First-principles data

1. acetic acid adsorbed on θ-TaN(0001), with a full layer of NH in the places of the next N, molecular adsorption, coverage 1.12 nm⁻²: r²SCAN+rVV10 (remark: an idealized termination) smallest H-acceptor separation among surface-donated N-H···O hydrogen bonds 2.01 angstrom, largest change in O-H bond length on adsorption 0.024 angstrom, largest change in C-O bond length on adsorption -0.019 angstrom, largest change in C-H bond length on adsorption 0.006 angstrom
2. the gas-phase dissociative electron attachment e⁻ + Ti(NH2)3(NMe2) → Ti(NH2)3⁻ + NMe2: r²SCAN-D4//ωB97X-D3(BJ) (remark: not checked against measurements; a ground state's spin is unsure) thermochemical threshold Eth(0 K) 3.33 eV
3. ordered In₀.₁₂₅Al₀.₈₇₅N [Cm, No. 8], Si interstitial (Siᵢ), ordered phase of the alloy: r2SCAN (remark: the guest may have taken a host atom's site) shortest Si–N separation, defect charge +4 1.74 angstrom
4. H-transfer step from adsorbed CH₃C(C)CH to the Ni(111) surface, CH₃C(C)CH* → CH₃C(C)C* + H*: optB88-vdW//rev-vdW-DF2 (remark: not checked against measurements) reaction energy for separately adsorbed reactants and products 0.15 eV
5. orthorhombic Hf₀.₅Zr₀.₅O₂ sandwiched between two TiN(111) electrodes, O atom (bonded to 2 Hf at 2.13 to 2.62 Å and 3 Ti at 2.17 to 2.19 Å; 1.3 Å outside the electrode's outer plane that the polarization points away from) in a stack: PBEsol ΔSCF on r²SCAN geometries (remark: atoms' shifts narrowly missed their lab check; one small model of the interface; the stack's own moments are left out; the shift's zero is unsure by a few tenths of an eV) ΔBE(O 1s) vs. the o-Hf₀.₅Zr₀.₅O₂ mean at 3–5.5 Å from the metal -0.13 eV, initial-state part of the O 1s shift (relative to the mean line 3 to 5.5 Å from the metal in the orthorhombic Hf0.5Zr0.5O2) 0.41 eV, final-state (screening) part of the O 1s shift (relative to the mean line 3 to 5.5 Å from the metal in the orthorhombic Hf0.5Zr0.5O2) -0.54 eV
6. gaseous Mo(CO)(PF3)⁺, sextet, cation of: carbonyl(trifluorophosphine)molybdenum: PBE0-D3(BJ)//ωB97X-D3(BJ) (remark: a ground state's spin is unsure) ΔEel(sextet → quartet) 0.06 eV
7. the gas-phase dissociative electron attachment e⁻ + AlH2(SH) → AlH(SH) + H⁻: r²SCAN-D4//ωB97X-D3(BJ) (remark: not checked against measurements) thermochemical threshold Eth(0 K) 2.70 eV
8. N on O's site in amorphous In-Ga-Zn oxide (In:Ga:Zn = 1:1:4), at an O site originally bonded to Zn at 1.90 Å, Zn at 1.91 Å, In at 2.07 Å: r2SCAN (remark: a learned potential made the glass; not checked against measurements, and a related check on crystals missed; a single hole may be bound too weakly; one site in one model; may include the glass's own relaxation; includes a lasting rearrangement of the glass) effective U parameter (correlation energy) 0.79 eV
9. amorphous HfO₂ surface with an OH density of 6.7 nm⁻², reaction Hf(NO3)4 → Hf(NO3)3* + NO3*, simulation cell cross-section 1.19 nm²: ωB97M-V//r²SCAN+rVV10 (remark: not checked against measurements; one patch of a glass that a learned potential made) reaction energy before product desorption, relative to the separated reactants -2.88 eV
10. elementary step H₂* + O* ⟶ OH* + H* on O-precovered Ru(0001) at 7.9 O per nm², cell cross-section 1.02 nm^2: r²SCAN+rVV10//rev-vdW-DF2 (remark: not checked against measurements) reaction energy for separately adsorbed reactants and products -0.25 eV
11. anatase TiO2 [I41/amd], interstitial Li, in the lowest form on its migration path: PBEsol (remark: not checked against measurements) lowest principal value of the elastic dipole tensor for q = +1, EF = E_VBM (positive = expansive) 2.7 eV, P2 (principal elastic dipole components ordered P1 ≤ P2 ≤ P3, positive = expansive), q = +1, EF = E_VBM 5.2 eV, largest principal value of the elastic dipole tensor in charge state +1 with the Fermi level at the VBM (positive for lattice expansion) 5.2 eV
12. HfO₂ on SiO₂/Si(110), model's 2 O atoms bonded to two Si in the amorphous HfO2 in a stack: PBEsol on HSE06 geometries (remark: atoms' shifts narrowly missed their lab check; one small model of the interface; includes this model's interface dipole) mean initial-state O 1s chemical shift referenced to the average binding energy in the interior of the amorphous SiO₂ on the upper channel surface 0.17 eV, minimum O 1s core-level binding-energy shift (initial-state approximation, referenced to the mean inside the amorphous SiO₂ layer on the upper face of the channel) -0.11 eV, initial-state shift of the oxygen 1s binding energy (highest value, relative to the mean inside the amorphous SiO₂ on the channel's upper face) 0.45 eV